silver aluminum telluride (No. 166) by r2SCAN+D3(BJ)-ATM -> static εr 11.5
BaSn₂Ge₂ (No. 139) by PET-OMat-S (machine-learned potential) (remark: without LO-TO splitting) -> highest optical phonon frequency at Γ 129 cm^-1